Computed values

LAK ΔSCF on r2SCAN geometries gives a Ga atom (neighbours O at 1.87, 1.91, 1.93 and 2.31 Å; H at 1.56 Å; nearest metal Ga at 2.97 Å; 1.56 Å from the defect) at interstitial H (charge -1; as H on metal; nearest metals Ga at 1.6 Å, In at 2.5 Å, In at 2.7 Å, Ga at 3.2 Å and Ga at 3.3 Å) in amorphous In-Ga-Zn oxide (In:Ga:Zn = 3:2:1) (remark: not checked against measurements; a learned potential made the glass; usually not the lowest form at this charge; includes a lasting rearrangement of the glass; without the cell's charged background, about 0.2 eV higher per unit of positive charge) a core-level Ga 2p binding-energy shift (relative to its element's mean in the defect-free film) of -0.18 eV.
r2SCAN ΔSCF on HSE06 geometries gives a Ga atom (bonded to 3 O at 1.81 to 1.90 Å and 1 N at 2.03 Å; 5.4 Å from the defect's centre; 1.2 Å into the amorphous SiO2 from the interface at the N face (000-1) of GaN) at interstitial H (charge +1; 2.4 Å into the amorphous SiO2 from the interface at the N face (000-1) of GaN) in a stack of GaN capped with SiO2 on its polar surfaces (remark: atoms' shifts narrowly missed their lab check; one small model of the interface) a core-level Ga 2p binding-energy shift (relative to the same atom without the defect) of 0.41 eV.
LAK ΔSCF on r2SCAN geometries gives a Ga atom (neighbours O at 1.83, 1.86, 1.89 and 1.91 Å; nearest metal Ga at 2.84 Å) in amorphous InGaZnO4 (cooled at 270 K/ps) (defect-free, quenched sample 7) (remark: not checked against measurements; a learned potential made the glass) a core-level Ga 2p binding-energy shift (relative to its element's mean in the defect-free film) of 0.61 eV.
LAK ΔSCF on r2SCAN geometries gives a Ga atom (with a share of the trapped electrons; neighbours O at 1.83, 1.93 and 2.08 Å; nearest metal In at 2.61 Å; 4.43 Å from the defect) at interstitial H (charge -1; as a hydroxyl; nearest metals Ga at 2.3 Å, In at 2.6 Å, In at 2.7 Å, Ga at 2.7 Å and In at 2.9 Å) in amorphous multicomponent oxide with In, Ga and Zn cations in a mole ratio of 2:2:1 (remark: not checked against measurements; a learned potential made the glass; the structure isn't a minimum in HSE06; metals trap two of the electrons, and in HSE06 such forms are almost never as stable as charge +1; without the cell's charged background, about 0.2 eV higher per unit of positive charge) a core-level Ga 2p binding-energy shift (relative to its element's mean in the defect-free film) of -0.45 eV.
PBEsol ΔSCF on r2SCAN geometries predicts that the gallium–niobium complex (Ga_Sn–Nb_Sn) in rutile SnO2 in P42/mnm, tetragonal (charge 0, atom: Ga with 6 O at 1.96 to 2.18 Å, part of the defect) (remark: such values missed their lab check, which had only other elements) has a core-level Ga 2p binding-energy shift (relative to Ga on Sn's site at charge -1) of 0.73 eV.
LAK ΔSCF on r2SCAN geometries gives a Ga atom (neighbours O at 1.87, 1.88, 1.94, 1.96 and 2.09 Å; nearest metal Zn at 2.98 Å) in amorphous In-Ga-Zn oxide (In:Ga:Zn = 1:1:4) (defect-free, quenched sample 1) (remark: not checked against measurements; a learned potential made the glass) a core-level Ga 2p binding-energy shift (relative to its element's mean in the defect-free film) of -0.04 eV.
HSE06 ΔSCF on r2SCAN geometries predicts that a Ga atom (with a share of the trapped electrons; neighbours O at 1.89, 1.91, 2.04 and 2.10 Å; nearest metal Ga at 2.45 Å; 2.42 Å from the defect) at interstitial H (charge -1; as a hydroxyl; nearest metals Ga at 2.4 Å, Zn at 2.7 Å, Ga at 2.9 Å, In at 3.1 Å and In at 3.2 Å) in amorphous In-Ga-Zn oxide (In:Ga:Zn = 1:3:2) (remark: not checked against measurements; a learned potential made the glass; metals trap two of the electrons, and in HSE06 such forms are almost never as stable as charge +1; includes a lasting rearrangement of the glass; without the cell's charged background, about 0.2 eV higher per unit of positive charge) has a core-level Ga 2p binding-energy shift (relative to its element's mean in the defect-free film) of -0.39 eV.
LAK ΔSCF on r2SCAN geometries gives a Ga atom (neighbours O at 1.82, 1.83 and 1.88 Å; H at 1.54 Å; nearest metal Ga at 2.95 Å; 1.54 Å from the defect) at an O vacancy holding one H (charge -1; as H on metal; the missing O was bonded to 1 In and 2 Ga; nearest metals Ga at 1.8 Å, Ga at 1.8 Å, In at 2.1 Å, Ga at 3.6 Å and Ga at 3.6 Å) in amorphous multicomponent oxide with In, Ga and Zn cations in a mole ratio of 2:3:1 (remark: not checked against measurements; a learned potential made the glass; it may ionize in a larger cell; metals trap two of the electrons, and in HSE06 such forms are almost never as stable as charge +1; without the cell's charged background, about 0.2 eV higher per unit of positive charge) a core-level Ga 2p binding-energy shift (relative to its element's mean in the defect-free film) of -0.45 eV.
HSE06 ΔSCF on r2SCAN geometries predicts that a Ga atom (neighbours O at 1.81, 1.84, 1.86 and 1.86 Å; nearest metal Zn at 2.89 Å) in amorphous multicomponent oxide with In, Ga and Zn cations in a mole ratio of 1:3:6 (melt-quench model no. 1, without defects) (remark: not checked against measurements; a learned potential made the glass) has a core-level Ga 2p binding-energy shift (relative to its element's mean in the defect-free film) of -0.37 eV.
LAK ΔSCF on r2SCAN geometries gives a Ga atom (with a share of the trapped electrons; neighbours O at 1.86, 1.88 and 1.90 Å; nearest metal Ga at 2.52 Å; 1.61 Å from the defect) at an O vacancy (charge 0; the missing O was bonded to 3 Ga; nearest metals Ga at 1.6 Å, Ga at 1.7 Å, Ga at 2.4 Å, Ga at 2.8 Å and Ga at 3.2 Å) in amorphous multicomponent oxide with In, Ga and Zn cations in a mole ratio of 1:4:1 (remark: not checked against measurements; a learned potential made the glass) a core-level Ga 2p binding-energy shift (relative to its element's mean in the defect-free film) of -0.17 eV.
r2SCAN ΔSCF predicts that the nearest metal to an H on metal at an O vacancy holding one H (charge +1) in amorphous multicomponent oxide with In, Ga and Zn cations in a mole ratio of 2:1:2 (remark: not checked against measurements; a learned potential made the glass; without the cell's charged background, about 0.2 eV higher per unit of positive charge) has a core-level Ga 2p binding-energy shift (relative to its element's mean in the defect-free film, mean over 6 sites where that is Ga) of 0.28 eV, a core-level Ga 2p binding-energy shift (relative to its element's mean in the defect-free film, lowest of 6 sites where that is Ga) of 0.14 eV and a core-level Ga 2p binding-energy shift (relative to its element's mean in the defect-free film, highest of 6 sites where that is Ga) of 0.42 eV.
PBEsol ΔSCF on r2SCAN geometries predicts that interstitial As in CuAu-I ordered InGaAs2 in P-4m2 (In and Ga in alternate (001) planes (the real alloy is mostly random), charge +1, atom: Ga with 3 As at 2.33 to 2.39 Å, part of the defect) (remark: such values missed their lab check, which had only other elements; one k-point can split like atoms by about 0.3 eV) has a core-level Ga 2p binding-energy shift (relative to the perfect crystal) of 0.36 eV.
HSE06 ΔSCF on r2SCAN geometries predicts that a Ga atom (neighbours O at 1.80, 1.82 and 1.86 Å; H at 1.68 Å; nearest metal Zn at 2.88 Å; 1.68 Å from the defect) at an O vacancy holding one H (charge +1; as H on metal; the missing O was bonded to 1 In, 1 Ga and 2 Zn; nearest metals Zn at 1.9 Å, Ga at 1.9 Å, In at 2.2 Å, Zn at 2.4 Å and In at 3.4 Å) in amorphous multicomponent oxide with In, Ga and Zn cations in a mole ratio of 1:1:2 (remark: not checked against measurements; a learned potential made the glass; without the cell's charged background, about 0.2 eV higher per unit of positive charge) has a core-level Ga 2p binding-energy shift (relative to its element's mean in the defect-free film) of 0.02 eV.
r2SCAN ΔSCF predicts that a Ga atom (with a share of the trapped electrons; neighbours O at 1.89, 1.90 and 1.95 Å; nearest metal In at 2.62 Å; 3.42 Å from the defect) at interstitial H (charge -1; as a hydroxyl; nearest metals Ga at 2.3 Å, Ga at 2.6 Å, Ga at 2.7 Å, In at 2.8 Å and Ga at 3.1 Å) in amorphous In-Ga oxide (In:Ga = 1:2) (remark: not checked against measurements; a learned potential made the glass; metals trap two of the electrons, and in HSE06 such forms are almost never as stable as charge +1; includes a lasting rearrangement of the glass; without the cell's charged background, about 0.2 eV higher per unit of positive charge) has a core-level Ga 2p binding-energy shift (relative to its element's mean in the defect-free film) of -0.61 eV.
r2SCAN ΔSCF gives gallium-site rhodium (Rh_Ga) in β-Ga2O3 (charge 0, on the Ga site with 6 O at 1.94 to 2.07 Å, atom: Ga with 4 O at 1.83 to 1.87 Å, 3.4 Å from the defect) (remark: such values missed their lab check, which had only other elements) a core-level Ga 2p binding-energy shift (relative to the same site in the perfect crystal) of -0.11 eV, a core-level Ga 2p binding-energy shift (relative to the mean over Ga's sites in the perfect crystal) of -0.07 eV, an initial-state part of the Ga 2p shift (relative to the same site in the perfect crystal) of -0.08 eV and a final-state (screening) part of the Ga 2p shift (relative to the same site in the perfect crystal) of -0.03 eV.
HSE06 ΔSCF on r2SCAN geometries predicts that a Ga atom (with a share of the trapped electrons; neighbours O at 1.90, 1.91 and 1.99 Å; nearest metal In at 2.60 Å; 4.14 Å from the defect) at interstitial H (charge -1; as a hydroxyl; nearest metals In at 2.4 Å, In at 2.5 Å, In at 2.6 Å, Ga at 2.8 Å and In at 3.1 Å) in amorphous In-Ga-O with In:Ga = 2:1 (remark: not checked against measurements; a learned potential made the glass; the structure isn't a minimum in HSE06; it may ionize in a larger cell; metals trap two of the electrons, and in HSE06 such forms are almost never as stable as charge +1; without the cell's charged background, about 0.2 eV higher per unit of positive charge) has a core-level Ga 2p binding-energy shift (relative to its element's mean in the defect-free film) of -0.84 eV.